{"compound": "H/Ge(110) surface, H-covered everywhere but the reaction site", "system": "reaction Al(CH3)3(g) → Al(CH3)2* + CH3* (dissociative adsorption) at two bonded surface atoms (bare Ge and bare Ge), cell cross-section 1.36 nm² parallel to the surface", "method": "RPBE//r²SCAN+rVV10", "remark": "not checked against measurements", "adsorption energy before reaction (negative if bound) [eV]": 0.07, "reaction energy (from the separated reactants to the product) [eV]": -0.75}
{"compound": "2×1-reconstructed Si(001), otherwise H-terminated", "system": "reaction PH3(g) → PH2* + H* (dissociative adsorption) at the two atoms of one dimer (bare Si and bare Si), cell cross-section 2.36 nm² parallel to the surface", "method": "r²SCAN+rVV10", "remark": "not checked against measurements", "adsorption energy before reaction (negative if bound) [eV]": -1.09, "reaction energy (from the separated reactants to the product) [eV]": -2.50}
{"compound": "clean Si(001)-(2×1) surface", "system": "reaction SiH3Cl(g) → SiH2Cl* + H* (dissociative adsorption; SiH2Cl goes to the Ge atom and H to the Si atom) at the two atoms of one dimer (bare Si and bare Ge), cell cross-section 2.36 nm² parallel to the surface", "method": "rev-vdW-DF2//r²SCAN+rVV10", "remark": "not checked against measurements", "adsorption energy before reaction (negative if bound) [eV]": -0.42, "reaction energy (from the separated reactants to the product) [eV]": -1.76}
{"compound": "α-cristobalite SiO2(101) surface with 4.9 single silanol groups/nm²", "system": "reaction O-AlMe2* + NH2 → O-AlMe(CH2)* + NH3 (hydrogen abstraction by a radical; following O-H* + AlMe3 → O-AlMe2* + CH4; the grafted Al is bonded to one O and one OH of the surface), calculated in a cell of 1.63 square nanometers", "method": "rev-vdW-DF2//r²SCAN+rVV10", "remark": "not checked against measurements; no other adsorption site was searched", "adsorption energy before reaction (negative if bound) [eV]": -0.43}